Computed values

formula, system, functional, remark, thermochemical threshold energy at 0 K [eV]
the gas-phase ion-pair formation e⁻ + AsH2(hmds) → AsH(hmds)⁺ + H⁻ + e⁻, hmds: bis(trimethylsilyl)amido, ωB97M-V//ωB97X-D3(BJ), not checked against measurements, 8.71